First-principles data

cubic K2Sn2O3, (100) facet, terminated by a half-occupied layer of K4O2, with O beneath | r2SCAN (remark: The ionisation energy lies outside the usual range, so it may be wrong) | E_surf: 0.55 J m⁻²
RuGa2 in Fddd, (001) facet, RuGa2-terminated, with RuGa2 beneath | r2SCAN | E_surf: 1.81 J m⁻²
C8H18Cu3N12O6S2 in P-1, (10-1) surface, ending in N over CuHO | r²SCAN+rVV10 | E_surf: 0.21 J m⁻²
Be2Sn2As3P in C2, (001) surface, ending in half a plane of P over Be | r2SCAN | E_surf: 0.98 J m⁻²
Yb2(C2O4)(HPO3)2·4H2O in P-1, (100) facet, terminated by OH (out of OH2), with H (out of OH2) and O beneath | r2SCAN | E_surf: 0.44 J m⁻²
FeV2S4 in C2/m, (20-1) facet, S-terminated, with VS beneath | r2SCAN | E_surf: 0.42 J m⁻²
Al2Ti7O15 in C2/m, (001) facet, terminated by a half-occupied layer of O, with 2 O beneath | r2SCAN | E_surf: 1.02 J m⁻²
chalcopyrite BeSiN2, (110) facet, BeSiN2-terminated, with BeSiN2 beneath | r2SCAN | E_surf: 2.72 J m⁻²
CdZn3Se4 in P-4m2, (001) surface, ending in half a plane of Zn over Se, Zn, Se and Cd | r²SCAN+rVV10 | E_surf: 0.70 J m⁻²
ordered Mg0.2Cd0.8Te in R3m, (11-20) facet, MgCd4Te5-terminated, with MgCd4Te5 beneath | r²SCAN+rVV10 | E_surf: 0.39 J m⁻²
ThCr2Si2-type BaRu2As2 in I4/mmm, (103) facet, Ru-terminated, with As beneath | r2SCAN | E_surf: 1.15 J m⁻²
Co9Si4B2 in I-42m, (110) surface, ending in half a plane of CoSi2 over 2 Co | r2SCAN | E_surf: 2.41 J m⁻²
CaMnP2O7 in P-1, (110) facet, terminated by 2 O, with Mn beneath | r²SCAN+U | E_surf: 0.44 J m⁻²
Ba2ZrTaO6 in Fm-3m, (100) facet, terminated by a half-occupied layer of Ba2O2, with ZrTaO4 beneath | r2SCAN | E_surf: 1.37 J m⁻²
Zn2InGaO5 in P63/mmc, (11-20) surface, ending in Zn2InGaO5 over Zn2InGaO5 | r2SCAN | E_surf: 1.23 J m⁻²
CuPO3F in P-1, (011) facet, F-terminated, with O beneath | r2SCAN | E_surf: 0.07 J m⁻²
Pb2CdO2Cl2 in C2/m, (001) facet, Cl-terminated, with Pb beneath | r²SCAN+rVV10 | E_surf: 0.19 J m⁻²
Sc5As4Se in Immm, (001) facet, terminated by a half-occupied layer of ScSe, with As beneath | r2SCAN | E_surf: 0.96 J m⁻²
Y4RhZn2Al in R-3m, (01-12) facet, Zn-terminated, with Y beneath | r2SCAN | E_surf: 1.20 J m⁻²
CaV4O9 in P4/n, (001) facet, Ca-terminated, with 4 O and 4 V beneath | r²SCAN+U | E_surf: 0.52 J m⁻²
ZrRuIrGa in F-43m, (100) surface, ending in half a plane of RuIr over ZrGa | r2SCAN | E_surf: 2.49 J m⁻²
Ag2TeO3 in P2_1/c, (100) facet, Ag2O-terminated, with TeO beneath | r2SCAN | E_surf: 0.28 J m⁻²
CO2 in P42/mnm, (001) surface, ending in half a plane of CO2 over CO2 | r²SCAN+rVV10 | E_surf: 0.14 J m⁻²
SrGeO3 in P2_1/c, (100) facet, O-terminated, with Sr beneath | r2SCAN | E_surf: 0.58 J m⁻²
YPtAl in Pnma, (100) facet, Y-terminated, with Al beneath | r2SCAN | E_surf: 1.49 J m⁻²
KNdGeS4 in P2_1, (10-4) facet, terminated by K (out of K2Nd2Ge2), with S, a half-occupied layer of K2Nd2Ge2, 3 S, S, 3 S, KNd2Ge2 (out of K2Nd2Ge2) and 3 S beneath | r²SCAN+rVV10 | E_surf: 0.38 J m⁻²
Ca2PN3 in Cmce, (021) facet, Ca-terminated, with N, Ca (out of CaN), N (out of CaN), P, N and Ca beneath | r2SCAN | E_surf: 1.51 J m⁻²
LaPd3S4 in Pm-3n, (100) facet, terminated by a half-occupied layer of LaPd2, with PdS4 beneath | r2SCAN | E_surf: 0.96 J m⁻²
cubic perovskite SrTiO3, (110) facet, terminated by a half-occupied layer of O, with SrTiO beneath | r2SCAN | E_surf: 1.26 J m⁻²
Ba2SnF8 in C2/m, (110) facet, F-terminated, with Ba beneath | r2SCAN | E_surf: 0.46 J m⁻²
β-CaP2O6, (011) facet, O-terminated, with O (out of CaO), Ca, Ca (out of CaO), PO3, 2 O, P and 3 O beneath | r2SCAN | E_surf: 0.76 J m⁻²
ordered Ba0.5Sr0.5ZnSn in P-3m1, (10-12) facet, Sn-terminated, with Zn beneath | r2SCAN | E_surf: 0.73 J m⁻²